| Formula | Method | Remark | Result |
|---|---|---|---|
| amorphous Ge26Sn5Se69 | r2SCAN+rVV10 | a learned potential made the glass; this method failed its lab check; its conductivities tend to be low | Allen-Feldman thermal conductivity (100 K) 0.129 W/(m K); Allen-Feldman thermal conductivity (150 K) 0.138 W/(m K); Allen-Feldman thermal conductivity (200 K) 0.143 W/(m K); Allen-Feldman thermal conductivity (250 K) 0.145 W/(m K); Allen-Feldman thermal conductivity (400 K) 0.148 W/(m K); Allen-Feldman thermal conductivity (500 K) 0.148 W/(m K) |
| amorphous Sb48Te52 | r2SCAN+rVV10 | a learned potential made the glass; this method failed its lab check; its conductivities tend to be low | Allen-Feldman thermal conductivity (100 K) 0.152 W/(m K); Allen-Feldman thermal conductivity (150 K) 0.158 W/(m K); Allen-Feldman thermal conductivity (200 K) 0.161 W/(m K); Allen-Feldman thermal conductivity (250 K) 0.162 W/(m K); Allen-Feldman thermal conductivity (400 K) 0.163 W/(m K); Allen-Feldman thermal conductivity (500 K) 0.163 W/(m K) |
| amorphous As21Ge21S58 | r2SCAN+rVV10 | a learned potential made the glass; this method failed its lab check; its conductivities tend to be low | Allen-Feldman thermal conductivity (600 K) 0.207 W/(m K) |
| amorphous 88.3SnO2–11.7Al2O3 (mol%) | r2SCAN+rVV10 | a learned potential made the glass; this method failed its lab check; its conductivities tend to be low | Allen-Feldman thermal conductivity (600 K) 0.954 W/(m K) |
| amorphous 34.2In2O3–36.2SiO2–29.5GeO2 (mol%) | r2SCAN+rVV10 | a learned potential made the glass; this method failed its lab check; its conductivities tend to be low | Allen-Feldman thermal conductivity (600 K) 0.715 W/(m K) |
| amorphous Ge50Se38Te12 | r2SCAN+rVV10 | a learned potential made the glass; this method failed its lab check; its conductivities tend to be low | Allen-Feldman thermal conductivity (100 K) 0.177 W/(m K); Allen-Feldman thermal conductivity (150 K) 0.189 W/(m K); Allen-Feldman thermal conductivity (200 K) 0.194 W/(m K); Allen-Feldman thermal conductivity (250 K) 0.196 W/(m K); Allen-Feldman thermal conductivity (400 K) 0.199 W/(m K); Allen-Feldman thermal conductivity (500 K) 0.200 W/(m K) |
| amorphous P14Se47Te39 | r2SCAN+rVV10 | a learned potential made the glass; this method failed its lab check; its conductivities tend to be low | Allen-Feldman thermal conductivity (600 K) 0.133 W/(m K) |
| amorphous 77Ta2O5–23La2O3 (mol%) | r2SCAN+rVV10 | a learned potential made the glass; this method failed its lab check; its conductivities tend to be low | Allen-Feldman thermal conductivity (600 K) 0.769 W/(m K) |
| amorphous 57.1HfO2–25.4SiO2–5.8Al2O3–11.6TiO2 (mol%) | r2SCAN+rVV10 | a learned potential made the glass; this method failed its lab check; its conductivities tend to be low | Allen-Feldman thermal conductivity (600 K) 0.865 W/(m K) |
| amorphous SiO1.31N0.46 | r2SCAN+rVV10 | a learned potential made the glass; the cells have voids; this method failed its lab check; its conductivities tend to be low | Allen-Feldman thermal conductivity (600 K) 1.18 W/(m K) |
| amorphous 74.2SiO2–15.7P2O5–10.1Al2O3 (mol%) | r2SCAN+rVV10 | a learned potential made the glass; this method failed its lab check; its conductivities tend to be low | Allen-Feldman thermal conductivity (100 K) 0.427 W/(m K); Allen-Feldman thermal conductivity (150 K) 0.584 W/(m K); Allen-Feldman thermal conductivity (200 K) 0.694 W/(m K); Allen-Feldman thermal conductivity (250 K) 0.774 W/(m K); Allen-Feldman thermal conductivity (400 K) 0.919 W/(m K); Allen-Feldman thermal conductivity (500 K) 0.974 W/(m K) |
| amorphous As40Ge20Te40 | r2SCAN+rVV10 | a learned potential made the glass; this method failed its lab check; its conductivities tend to be low | Allen-Feldman thermal conductivity (100 K) 0.125 W/(m K); Allen-Feldman thermal conductivity (150 K) 0.131 W/(m K); Allen-Feldman thermal conductivity (200 K) 0.134 W/(m K); Allen-Feldman thermal conductivity (250 K) 0.135 W/(m K); Allen-Feldman thermal conductivity (400 K) 0.136 W/(m K); Allen-Feldman thermal conductivity (500 K) 0.137 W/(m K) |
| amorphous As12Te50Se38 | r2SCAN+rVV10 | a learned potential made the glass; this method failed its lab check; its conductivities tend to be low | Allen-Feldman thermal conductivity (600 K) 0.137 W/(m K) |
| amorphous 72.4In2O3–27.6SnO2 (mol%) | r2SCAN+rVV10 | a learned potential made the glass; this method failed its lab check; its conductivities tend to be low | Allen-Feldman thermal conductivity (100 K) 0.450 W/(m K); Allen-Feldman thermal conductivity (150 K) 0.594 W/(m K); Allen-Feldman thermal conductivity (200 K) 0.694 W/(m K); Allen-Feldman thermal conductivity (250 K) 0.762 W/(m K); Allen-Feldman thermal conductivity (400 K) 0.864 W/(m K); Allen-Feldman thermal conductivity (500 K) 0.894 W/(m K) |
| amorphous 81.8SnO2–10.5In2O3–7.7SiO2 (mol%) | r2SCAN+rVV10 | a learned potential made the glass; this method failed its lab check; its conductivities tend to be low | Allen-Feldman thermal conductivity (600 K) 0.863 W/(m K) |
| amorphous Ge26Se43Te31 | r2SCAN+rVV10 | a learned potential made the glass; this method failed its lab check; its conductivities tend to be low | Allen-Feldman thermal conductivity (600 K) 0.129 W/(m K) |
| amorphous H32N31B22Si15 (ρ = 2.492 g/cm³) | r2SCAN+rVV10 | a learned potential made the glass; this method failed its lab check; its conductivities tend to be low | Allen-Feldman thermal conductivity (100 K) 0.399 W/(m K); Allen-Feldman thermal conductivity (150 K) 0.638 W/(m K); Allen-Feldman thermal conductivity (200 K) 0.835 W/(m K); Allen-Feldman thermal conductivity (250 K) 0.994 W/(m K); Allen-Feldman thermal conductivity (400 K) 1.31 W/(m K); Allen-Feldman thermal conductivity (500 K) 1.43 W/(m K) |
| amorphous Sb28Te72 | r2SCAN+rVV10 | a learned potential made the glass; this method failed its lab check; its conductivities tend to be low | Allen-Feldman thermal conductivity (100 K) 0.148 W/(m K); Allen-Feldman thermal conductivity (150 K) 0.154 W/(m K); Allen-Feldman thermal conductivity (200 K) 0.157 W/(m K); Allen-Feldman thermal conductivity (250 K) 0.158 W/(m K); Allen-Feldman thermal conductivity (400 K) 0.159 W/(m K); Allen-Feldman thermal conductivity (500 K) 0.159 W/(m K) |
| amorphous 63.2SiO2–31.6CaO–5.3Al2O3 (mol%) | r2SCAN+rVV10 | a learned potential made the glass; this method failed its lab check; its conductivities tend to be low | Allen-Feldman thermal conductivity (100 K) 0.435 W/(m K); Allen-Feldman thermal conductivity (150 K) 0.594 W/(m K); Allen-Feldman thermal conductivity (200 K) 0.699 W/(m K); Allen-Feldman thermal conductivity (250 K) 0.773 W/(m K); Allen-Feldman thermal conductivity (400 K) 0.900 W/(m K); Allen-Feldman thermal conductivity (500 K) 0.945 W/(m K) |
| amorphous 40Al2O3–13.8Ta2O5–26.2TiO2–20SiO2 (mol%) | r2SCAN+rVV10 | a learned potential made the glass; this method failed its lab check; its conductivities tend to be low | Allen-Feldman thermal conductivity (100 K) 0.410 W/(m K); Allen-Feldman thermal conductivity (150 K) 0.619 W/(m K); Allen-Feldman thermal conductivity (200 K) 0.777 W/(m K); Allen-Feldman thermal conductivity (250 K) 0.895 W/(m K); Allen-Feldman thermal conductivity (400 K) 1.10 W/(m K); Allen-Feldman thermal conductivity (500 K) 1.16 W/(m K) |
| amorphous Hf55Nb45 oxide | r2SCAN+rVV10 | a learned potential made the glass; this method failed its lab check; its conductivities tend to be low | Allen-Feldman thermal conductivity (600 K) 0.953 W/(m K) |
| amorphous Zr0.8Mg0.12Sr0.08O1.377N0.282 | r2SCAN+rVV10 | a learned potential made the glass; this method failed its lab check; its conductivities tend to be low | Allen-Feldman thermal conductivity (100 K) 0.465 W/(m K); Allen-Feldman thermal conductivity (150 K) 0.655 W/(m K); Allen-Feldman thermal conductivity (200 K) 0.789 W/(m K); Allen-Feldman thermal conductivity (250 K) 0.882 W/(m K); Allen-Feldman thermal conductivity (400 K) 1.03 W/(m K); Allen-Feldman thermal conductivity (500 K) 1.07 W/(m K) |
| amorphous 56SiO2–44GeO2 (mol%) | r2SCAN+rVV10 | a learned potential made the glass; the cells have voids; this method failed its lab check; its conductivities tend to be low | Allen-Feldman thermal conductivity (100 K) 0.418 W/(m K); Allen-Feldman thermal conductivity (150 K) 0.537 W/(m K); Allen-Feldman thermal conductivity (200 K) 0.610 W/(m K); Allen-Feldman thermal conductivity (250 K) 0.660 W/(m K); Allen-Feldman thermal conductivity (400 K) 0.746 W/(m K); Allen-Feldman thermal conductivity (500 K) 0.778 W/(m K) |
| amorphous Ge50Sn15Sb5Te30 | r2SCAN+rVV10 | a learned potential made the glass; this method failed its lab check; its conductivities tend to be low | Allen-Feldman thermal conductivity (100 K) 0.177 W/(m K); Allen-Feldman thermal conductivity (150 K) 0.187 W/(m K); Allen-Feldman thermal conductivity (200 K) 0.191 W/(m K); Allen-Feldman thermal conductivity (250 K) 0.193 W/(m K); Allen-Feldman thermal conductivity (400 K) 0.195 W/(m K); Allen-Feldman thermal conductivity (500 K) 0.196 W/(m K) |
| amorphous 50Al2O3–31.8Sc2O3–18.2SiO2 (mol%) | r2SCAN+rVV10 | a learned potential made the glass; this method failed its lab check; its conductivities tend to be low | Allen-Feldman thermal conductivity (600 K) 1.50 W/(m K) |
| amorphous 31.2In2O3–25Ga2O3–43.8ZnO (mol%) | r2SCAN+rVV10 | a learned potential made the glass; this method failed its lab check; its conductivities tend to be low | Allen-Feldman thermal conductivity (600 K) 0.902 W/(m K) |
| amorphous 66.7In2O3–33.3SiO2 (mol%) | r2SCAN+rVV10 | a learned potential made the glass; this method failed its lab check; its conductivities tend to be low | Allen-Feldman thermal conductivity (600 K) 0.760 W/(m K) |
| amorphous 46Ta2O5–54HfO2 (mol%) | r2SCAN+rVV10 | a learned potential made the glass; this method failed its lab check; its conductivities tend to be low | Allen-Feldman thermal conductivity (600 K) 0.840 W/(m K) |
| amorphous Si46Sn15Te39 | r2SCAN+rVV10 | a learned potential made the glass; this method failed its lab check; its conductivities tend to be low | Allen-Feldman thermal conductivity (100 K) 0.137 W/(m K); Allen-Feldman thermal conductivity (150 K) 0.149 W/(m K); Allen-Feldman thermal conductivity (200 K) 0.155 W/(m K); Allen-Feldman thermal conductivity (250 K) 0.158 W/(m K); Allen-Feldman thermal conductivity (400 K) 0.163 W/(m K); Allen-Feldman thermal conductivity (500 K) 0.164 W/(m K) |
| amorphous Si0.84Mg0.16O0.754N0.724 | r2SCAN+rVV10 | a learned potential made the glass; this method failed its lab check; its conductivities tend to be low | Allen-Feldman thermal conductivity (600 K) 1.46 W/(m K) |
| amorphous Sb39Ge8Te53 | r2SCAN+rVV10 | a learned potential made the glass; this method failed its lab check; its conductivities tend to be low | Allen-Feldman thermal conductivity (600 K) 0.161 W/(m K) |
| amorphous 80SiO2–20ZrO2 (mol%) | r2SCAN+rVV10 | a learned potential made the glass; the cells have voids; this method failed its lab check; its conductivities tend to be low | Allen-Feldman thermal conductivity (600 K) 0.926 W/(m K) |